First-principles data

Calculations on a Ti antisite on the Tm site (Ti(Tm)) in pyrochlore Ti2Tm2O7 (at the allowed chemical potentials that minimize its formation energy) with r2SCAN with HSE06 band edges (remark: further charges may be stable) yield a charge-state +1 formation energy (E_F at the VB maximum) of -2.36 eV, a charge-state 0 formation energy (E_F at the VB maximum) of 1.08 eV, a charge-state -1 formation energy (E_F at the VB maximum) of 4.76 eV and a charge-state -3 formation energy (E_F at the VB maximum) of 12.04 eV.